[r2SCAN meta-GGA] Ba2AuIn5 in Cmcm: NN Au–In separation = 2.76 Å, closest In–In contact distance = 2.96 Å, NN Ba–In separation = 3.54 Å
[r2SCAN meta-GGA] Mg5Ga4Bi in P4/mmm, tetragonal: absorption cross section per unit volume of a small sphere in water from 400 to 700 nm = 12 μm²/μm³, absorption cross section per unit volume of a small sphere in water from 700 to 1350 nm = 0.58 μm²/μm³
[r2SCAN meta-GGA] La6TiGe2S14 in P3, trigonal: dE_g/dP = -8.0 meV/GPa, calculated band gap volume deformation potential = 0.51 eV, calculated direct-gap volume deformation potential a_V = 0.49 eV, d ln M/d ln V = 0.07, bulk modulus = 63.6 GPa
[r2SCAN meta-GGA] CuNiSe2 in P-1, triclinic: Cu 3d partial density of states at the Fermi level per eV per Cu atom = 0.18, Ni 3d partial density of states at the Fermi level per eV per Ni atom = 0.49, Se 4p partial density of states at the Fermi level per eV per Se atom = 0.36
[r²SCAN+rVV10] K5CuP2 in R-3m, rhombohedral: energy above the convex hull = 0.0 meV atom⁻¹, energy of cohesion = 2.38 eV atom⁻¹, crystal density = 2.35 g/cm^3
[r²SCAN+rVV10] RbTlCaCl4 in I4mm, tetragonal: centroid of the occupied Cl 3p PDOS (E_VBM = 0) = -1.08 eV
[r2SCAN meta-GGA] Y2AlGe2 in Immm, orthorhombic: optical reflectivity R at 450 nm = 49 %, optical reflectivity R at 550 nm = 50 %, optical reflectivity R at 633 nm = 51 %, optical reflectivity R at 650 nm = 51 %
[r2SCAN meta-GGA] AgCuPO4 in Pbca, orthorhombic: G = 27.1 GPa, elastic modulus (E) = 72.7 GPa, Poisson ratio (ν) = 0.34, crystal density = 5.24 g/cm^3, bulk modulus = 74.5 GPa, universal anisotropy factor A_U = 0.67